DFT results

According to vdW-DF3-opt2, a neutral Zr vacancy defect in Zr<sub>2</sub>MoCu in Fm-3m (32-atom supercell) has a density of states within about 0.4 eV of the Fermi level of 0.762 states/eV per atom.
According to GGA-PBEsol, a neutral Ti vacancy defect in Ti<sub>2</sub>CSb in R-3m (28-atom supercell) has a density of states within about 0.4 eV of the Fermi level of 0.686 states/eV per atom.
At the HSE03 level, Hf substituting for Ti in Ti2Pt3Ni3 in Pmmm (1 in 8) shows a density of states within about 0.4 eV of the Fermi level of 0.334 states/eV per atom.
At the AM05 level, Mn incorporated on the Pt sublattice in FeSi-type PtAl (12.5% Mn doping) shows a density of states within about 0.4 eV of the Fermi level of 0.327 states/eV per atom, a spin polarisation near the Fermi level of -55.02 %, a net spin moment of the cell of 3.446 μB and a largest spin moment on one atom of 3.114 μB.